gaseous SiMe2Et⁻, singlet, anion of: ethyldimethylsilicon | ωB97X-D3(BJ) | Hirshfeld charge of the silicon atom -0.17 e | q_Hirshfeld per Me ligand -0.27 e | Hirshfeld fragment charge of C2H5 -0.30 e
gaseous Si(OH)(OEt)2⁻, singlet, anion of: diethoxo(hydroxo)silicon | ωB97X-D3(BJ) | Hirshfeld charge of the silicon atom 0.00 e | total Hirshfeld charge on the hydroxido ligand -0.28 e | least positive Hirshfeld charge on one ethoxo ligand -0.37 e | most positive Hirshfeld charge on one ethoxo ligand -0.36 e
gaseous SiEt(NMe2)3, name: tris(dimethylamino)(ethyl)silane | ωB97X-D3(BJ) | Hirshfeld charge of the silicon atom 0.44 e | Hirshfeld fragment charge of C2H5 -0.09 e | q_Hirshfeld per NMe2 ligand -0.12 e
gaseous SiH3(CH2Ph)⁺, doublet, cation of: (benzyl)silane | ωB97X-D3(BJ) | Hirshfeld charge of the silicon atom 0.40 e | Hirshfeld partial charge of each terminal H ligand at the Si center -0.04 e | Hirshfeld charge on the benzyl ligand 0.73 e | Hirshfeld atomic spin population of silicon 0.08 | Hirshfeld spin population on each terminal H atom bonded to the central Si 0.02 | Hirshfeld spin population on the benzyl ligand 0.90
gaseous Si(OMe)3(StBu)⁺, doublet, cation of: (tert-butanethiolato)trimethoxysilane | ωB97X-D3(BJ) | Hirshfeld charge of the silicon atom 0.55 e | Hirshfeld charge summed over the atoms of a single methoxo ligand -0.04 e | Hirshfeld charge on the tert-butanethiolato ligand 0.57 e | Hirshfeld atomic spin population of silicon 0.03 | Hirshfeld spin population ρs of each OCH₃ ligand 0.02 | Hirshfeld spin population on the tert-butanethiolato ligand 0.93
gaseous SiMe2(OMe), name: methoxodimethylsilicon | ωB97X-D3(BJ) | Hirshfeld charge of the silicon atom 0.31 e | minimum Hirshfeld partial charge on any one CH3 ligand -0.09 e | Hirshfeld charge per methyl ligand (most positive value) -0.07 e | Hirshfeld charge on the methoxy ligand -0.15 e | Hirshfeld atomic spin population of silicon 0.72 | lowest Hirshfeld spin population among the CH3 ligands 0.08
gaseous Si(NH2)(NMe2)2, name: amidobis(dimethylamido)silicon | ωB97X-D3(BJ) | Hirshfeld charge of the silicon atom 0.30 e | Hirshfeld group charge q(NH2) of the amido ligand -0.10 e | q_Hirshfeld per NMe2 ligand -0.11 e | Hirshfeld atomic spin population of silicon 0.64 | Hirshfeld ρ_spin(NH2) 0.11 | ρ_spin(Hirshfeld) per NMe₂ ligand 0.13
gaseous SiMe3(acac)⁻, doublet, anion of: (acetylacetonato)trimethylsilane | ωB97X-D3(BJ) | Hirshfeld charge of the silicon atom 0.40 e | minimum Hirshfeld partial charge on any one CH3 ligand -0.27 e | Hirshfeld charge per methyl ligand (most positive value) -0.20 e | net charge on the acac moiety from Hirshfeld population analysis -0.73 e | Hirshfeld atomic spin population of silicon 0.02 | Hirshfeld Nα − Nβ for each methyl ligand 0
gaseous SiH(SH)⁺, doublet, cation of: hydrido(sulfanyl)silicon | ωB97X-D3(BJ) | Hirshfeld charge of the silicon atom 0.68 e | charge from Hirshfeld population analysis on the lone H bound to the central Si 0.04 e | Hirshfeld charge on the SH ligand 0.28 e | Hirshfeld atomic spin population of silicon 0.75 | Hirshfeld Nα − Nβ for the terminal H on the central Si 0.10 | Hirshfeld spin population on the sulfanyl ligand 0.14
gaseous SiHF2I⁺, doublet, cation of: difluoroiodosilane | ωB97X-D3(BJ) | Hirshfeld charge of the silicon atom 0.64 e | Hirshfeld charge of the hydrogen atom 0.01 e | Hirshfeld charge on each F atom -0.13 e | Hirshfeld charge of the iodine atom 0.61 e | Hirshfeld atomic spin population of silicon 0.02 | Hirshfeld atomic spin population of hydrogen 0.00
gaseous SiHMe(OEt)2⁺, doublet, cation of: diethoxy(methyl)silane (DEMS) | ωB97X-D3(BJ) | Hirshfeld charge of the silicon atom 0.59 e | charge from Hirshfeld population analysis on the lone H bound to the central Si 0.00 e | Hirshfeld charge of the methyl ligand 0.30 e | least positive Hirshfeld charge on one ethoxo ligand 0.04 e | most positive Hirshfeld charge on one ethoxo ligand 0.06 e | Hirshfeld atomic spin population of silicon 0.13
gaseous SiH2(NEt2)⁻, singlet, anion of: (diethylamido)dihydridosilicon | ωB97X-D3(BJ) | Hirshfeld charge of the silicon atom -0.24 e | lowest Hirshfeld charge of any monatomic H ligand on the Si centre -0.17 e | most positive charge from Hirshfeld population analysis for a terminal hydrogen attached to the silicon centre -0.15 e | sum of Hirshfeld atomic charges over the diethylamido ligand -0.44 e
gaseous SiF3(OtBu), name: (tert-butoxy)trifluorosilane | ωB97X-D3(BJ) | Hirshfeld charge of the silicon atom 0.62 e | Hirshfeld charge on each F atom -0.19 e | Hirshfeld (stockholder) charge of the t-butoxy moiety -0.06 e
gaseous SiEt2Cl2, name: dichlorodiethylsilane | ωB97X-D3(BJ) | Hirshfeld charge of the silicon atom 0.37 e | q_Hirshfeld per Et ligand -0.05 e | Hirshfeld charge on each Cl atom -0.14 e
gaseous Si(O)HBr⁻, doublet, anion of: bromohydridooxosilicon | ωB97X-D3(BJ) | Hirshfeld charge of the silicon atom 0.05 e | Hirshfeld charge of the oxygen atom -0.58 e | Hirshfeld charge of the hydrogen atom -0.12 e | Hirshfeld charge of the bromine atom -0.35 e | Hirshfeld atomic spin population of silicon 0.63 | Hirshfeld atomic spin population of oxygen 0.17
gaseous Si(NEtMe)(OMe)3, name: (ethylmethylamino)trimethoxysilane | ωB97X-D3(BJ) | Hirshfeld charge of the silicon atom 0.52 e | net charge on the NEtMe moiety from Hirshfeld population analysis -0.09 e | Hirshfeld charge summed over the atoms of a single methoxo ligand -0.15 e